the gas-phase dissociative ionization e⁻ + TaCl3(NEtMe) → TaCl3 + NEtMe⁺ (rearranged) + 2 e⁻ was studied in PBE0-D3(BJ)//ωB97X-D3(BJ) (remark: not checked against measurements; a ground state's spin is unsure), where its thermochemical threshold at 0 K equals 9.10 eV. the (100) 180° DW in polar Pca21-phase ZrO₂ (same tetragonal pattern in both domains, half-unit-cell polar-layer offset, -1.5% strain along a and 0% along b, both perpendicular to the polarization) was studied in r2SCAN+rVV10, where its avg. Zr bond length, mid-domain equals 2.153 Å and its mean bond length dav of Zr in the domain-wall layer equals 2.201 Å. Nᵢ in monoclinic HfO₂ [P2₁/c] (charge +2, spin 1/2, about C1 symmetry, nucleus: Hf with 7 O at 2.06 to 2.27 Å and 1 N at 2.40 Å, 2.4 Å from the atom with the most spin) was studied in HSE06 (remark: the isotropic part lacks core polarization), where its isotropic component of the ¹⁷⁷Hf hyperfine tensor equals -8.18 MHz and its ¹⁷⁷Hf dipolar HFC A_dip (A∥ = A_iso + 2A_dip) equals -0.67 MHz. lithium- and zirconium-codoped wurtzite GaN, with 2.08% and 4.17% of cation sites occupied, respectively (0 GPa, Ga₄₅Zr₂LiN₄₈ quasirandom supercell, single configuration) was studied in r2SCAN+rVV10, where its volume/cation equals 22.94 Å³, its c/a equals 1.621 and its average internal cell parameter u, in units of c equals 0.3780. Within PBEsol ΔSCF on r2SCAN+rVV10 geometries, an N atom (bonded to 2 C and Sn, and to Si of the surface; N-C 1.46 to 1.47 Å, N-Sn 2.46 Å, N-surface Si 1.86 Å; one of 2 alike) of intact adsorbed Sn(NMe2)4 on clean CoSi₂(111) with the surface stacking sequence Si/Co/Si (0.91 nm⁻² coverage) (remark: not checked against measurements; partly dissociated, with a bond stretched by over 18%; at best metastable, as a reacted form is lower) is found to have a N 1s binding energy shift with respect to N bound to 2 C and one Sn in gas-phase TDMASn after adding the work function of the adsorbate-free surface of 0.34 eV. α-V₂O₅ was studied in r2SCAN+rVV10//rev-vdW-DF2 (remark: not checked against measurements; has imaginary modes), where its enthalpy of formation at 298 K from solid V and O₂ gas at 1 bar (harmonic approximation) equals -2.477 eV atom⁻¹. the aqueous cleavage of the In-N bond of [In(OH)3-NH2]⁻ (a cluster model of InN in an alkali) by H2O2 (keeping its O-O bond) (3 further explicit waters, etchant at 1 mol/L, a path on which the metal first binds the new group) was studied in ωB97M-V/C-PCM//B3LYP-D4 (remark: this method missed its lab check; the change with temperature is unreliable; the metal has fewer neighbors than in many solids, so may react far more easily than its film; the metal may hold too few waters; ωB97M-V's barriers on metals are below measured ones), where its per-bond log10 TST rate (rate in s⁻¹) for 1 M etchant at T = 80 °C equals 7.7. gaseous PEt⁻ (doublet, anion of: ethylphosphorus) was studied in ωB97X-D3(BJ), where its Hirshfeld atomic charge of P equals -0.66 e, its total Hirshfeld charge of the C₂H₅ ligand equals -0.34 e, its Hirshfeld spin population ρ_spin(P) equals 0.90 and its Hirshfeld spin population summed over the atoms of the ethyl ligand equals 0.10. Within r²SCAN, an O atom (bonded to 2 In and 1 Ga; 2.66 Å from the defect) at an O vacancy holding two H (charge 0; as two H on metals; the missing O was bonded to 2 In, 1 Ga and 1 Zn; nearest metals Ga at 2.2 Å, Zn at 2.2 Å, In at 2.2 Å, In at 2.3 Å and In at 3.6 Å) in a-InGaZnO (In:Ga:Zn = 10:1:1) (remark: such values missed their lab check; a learned potential made the glass) is found to have a ¹⁷O quadrupole coupling C_Q (eQV_zz/h) of 5.38 MHz and a quadrupolar asymmetry of 0.30. the Si-Si cleavage reaction between F⁻(aq) and the Si(OH)F₂-SiH₃ cluster model of silicon (associative pathway, 3 additional explicit waters, etchant concentration 1 mol/L) was studied in LC-ωPBE-D3(BJ)/SMD//B3LYP-D4 (remark: this method missed its lab check), where its free energy of the pre-reaction complex with respect to the isolated reactants at 25 °C equals 15.7 kJ/mol, its Gibbs free energy of the first intermediate (adduct) relative to the separated reactants at 25 °C equals -3.7 kJ/mol, its Gibbs free energy ΔG at 25 °C of the second transition state, in which the Si–Si bond breaks, referenced to infinitely separated reactants equals 87.3 kJ/mol, its Gibbs free energy of the second intermediate (bond cleaved, new group on the central atom) relative to the separated reactants at 25 °C equals 69.0 kJ/mol, its ΔG(separated reactants → TS3) at 25 °C with 2 H transfers in TS3 equals 70.8 kJ/mol and its ΔG(separated reactants → product complex) at 25 °C equals -107.1 kJ/mol. MoO₂Br₂ on Mo(110) was studied in optB88-vdW//rev-vdW-DF2 (remark: the same calculation in rev-vdW-DF2 missed its lab check on binding energies), where its harmonic-oscillator adsorption free energy at 10 Pa, 200 °C equals -3.94 eV, its harmonic-oscillator adsorption free energy at 10 Pa, 300 °C equals -3.65 eV and its harmonic-oscillator adsorption free energy at 10 Pa, 400 °C equals -3.37 eV. Within r2SCAN ΔSCF on HSE06 geometries, an In atom (bonded to 2 O at 2.07 to 2.10 Å and 2 P at 2.52 to 2.54 Å; 0.7 Å into the InP from the interface) in a stack of Al₂O₃/In-terminated InP(001) (remark: atoms' shifts narrowly missed their lab check; one small model of the interface) is found to have an In 3d XPS peak shift toward higher binding energy from the average position inside the InP of 0.07 eV. the aqueous [WO₂F₃(OH)]²⁻ ion (singlet state, distorted octahedral geometry) was studied in B3LYP-D4/C-PCM with no outer waters, where its r(O–H) for the most positive H equals 0.969 Å, its zero-point energy equals 63.9 kJ/mol and its tungsten coordination number (CN) equals 6. gaseous Ga(NMe2) (name: (dimethylamido)gallium) was studied in r2SCAN-D4//ωB97X-D3(BJ) (remark: not checked against measurements), where its first adiabatic ionization energy equals 7.32 eV. a short-circuited thin-film capacitor of (001)-oriented P4mm PbTiO₃ contacted by the SrO planes of two SrRuO₃(001) electrodes (9 cation planes thick, ending in TiO2, cubic perovskite SrRuO3 strained to fit the film, abrupt single-domain model, polarity named as it started) was studied in TASK on r2SCAN+rVV10 geometries (remark: the same calculation in HSE06 missed its lab check; the film is so thin that its interfaces distort its middle; the film lost most of its polarization as it relaxed; sensitive to spin), where its EC − EF at the interface that the polarisation points away from equals 0.92 eV, its Φn (P pointing toward the interface) equals 0.88 eV, its hole barrier Φh at the interface with negative bound polarization charge equals 1.41 eV and its hole SBH at the interface on the head side of the polarization vector equals 1.45 eV. Al_Hf in the TiN(001)–m-HfO₂(010)–TiN(001) capacitor stack with 7.5 surplus O per nm² (in monoclinic HfO₂, 3.4 Å from the outermost electrode layer at interface 1, site with 7 O nearest neighbours, areal density 9.4×10¹³ cm⁻²) was studied in LAK (remark: one site in one model; the defect moves or rebonds away from this site; includes a wider rearrangement of the stack; not checked against measurements), where its E_f at the electrode Fermi level, relative to fcc Al and hcp Hf equals 2.20 eV. Within r2SCAN+rVV10, tetragonal (P42/nmc) ZrO₂ co-doped with 9.38 at.% Y and 9.38 at.% V (cation basis) (0 GPa, Zr₂₆Y₃V₃O₆₄ quasirandom supercell, single configuration) is found to have a volumetric mass density of 5.835 g/cm^3 and an effective phonon frequency of the polar modes of 245 cm^-1. Within ωB97M-V/SMD//B3LYP-D4, the second intermediate in the aqueous cleavage of the Si-N bond of Si(NH2)3-NHSiH3 (a cluster model of silicon nitride) by F⁻ (3 further explicit waters, etchant at 1 mol/L, associative path; at this point: adduct) is found to have a Wiberg index of the scissile Si–N bond to the leaving group of 0.38, an IAO-derived charge of the silicon center of 1.76 e, a charge of the departing N atom in the intrinsic atomic orbital basis of -0.97 e and a Si-F WBO (newly formed bond) of 0.47. An O atom (bonded to 1 In, 1 Ga and 1 Zn at 1.81 to 2.08 Å) in a-InGaZnO (In:Ga:Zn = 2:1:2) (defect-free, melt-quenched sample 2) was studied in r2SCAN with semicore states (remark: such values missed their lab check; a learned potential made the glass), where its ¹⁷O quadrupole coupling C_Q (eQV_zz/h) equals 4.07 MHz. Within PBEsol on HSE06 geometries, an Al_{Si}-In_{Si} pair in diamond cubic Si [Fd3̄m] (charge -1, spin 1/2, about C3v symmetry, nucleus: Si with 4 Si at 2.35 to 2.36 Å, 5.81 Å from the atom with the most spin, mean of 3 alike) is found to have a site spin magnetisation (Voronoi-cell integration) of 0.013 electrons. Within r2SCAN-D4//ωB97X-D3(BJ), the gas-phase dissociative electron attachment e⁻ + Ga(C5Me5)Me → Ga(C5Me5) + CH3⁻ (remark: not checked against measurements) is found to have a thermochemical threshold at 0 K of 0.49 eV. the gas-phase electron-impact dissociative ionization e + CF₃CH=CHF → H⁺ + CF₃CHCF + 2e (parent molecule: (E)-1,3,3,3-tetrafluoropropene) was studied in r2SCAN-D4//ωB97X-D3(BJ), where its thermochemical threshold at 0 K equals 18.21 eV. A Ga atom (bonded to 4 O; 3.25 Å from the defect) at interstitial H (charge -1; as H on metal; nearest metals In at 1.8 Å, In at 2.3 Å, Ga at 3.2 Å, Zn at 3.5 Å and Ga at 3.5 Å) in low-density amorphous InGaZnO₄ (5.53 g/cm³) was studied in LAK on r2SCAN geometries (remark: such values missed their lab check; a learned potential made the glass; usually not the lowest form at this charge), where its ⁷¹Ga quadrupolar coupling constant C_Q equals -12.5 MHz. the gas-phase dissociation Hf(iPr)(OMe)3 → Hf(iPr)(OMe)2 + OCH3 was studied in B2GP-PLYP-D3(BJ)//ωB97X-D3(BJ) (remark: not checked against measurements), where its BDE(0 K) equals 5.49 eV.